First-principles data

PBEsol predicts that a (010) thin film of ordered Sr0.5Ca0.5Ga (about 8 Å thick (on the ordered crystal's own axes), with Cd for the outermost Ca) has a workfunction of 3.39 eV.

vdW-DF-cx predicts that Ta3Mo2Rh(010) [Cmmm] (13.4 Å film) has a workfunction of 4.52 eV.

r²SCAN gives BaIrGa2(10-10) [R-3m] (12.3 Å film) a workfunction of 3.18 eV.

PBEsol predicts that TaRu2(101) [I41/amd] (7.6 Å film) has a workfunction of 4.43 eV.

PBEsol predicts that WMoIrAg(010) [Pmm2] (11.2 Å film) has a workfunction of 5.06 eV.

HSE06 gives Ca5AuZn4(110) [P4/mmm] (10.2 Å film) a workfunction of 3.00 eV.

r²SCAN gives the (10-10) surface of Ti3Co2Ga3 [P-62m] (17.1 Å film) a workfunction of 4.08 eV.

PBEsol gives Hf3Zr2CN4(110) [I4/mmm] (9.1 Å film) a workfunction of 2.37 eV.

mTASK gives a (100) film of ZnIn8 (about 10 Å thick ({110} on the underlying cubic axes)) a workfunction of 3.55 eV.

HSE06 predicts that V4AlC2P(11-20) [P-6m2] (7.4 Å film) has a workfunction of 4.05 eV.

HSE06 gives Zr3Au(110) [P4/mmm] (6.8 Å film) a workfunction of 3.79 eV.

HSE06 predicts that LaYAgCu(110) [F-43m] (7.6 Å film) has a workfunction of 3.00 eV.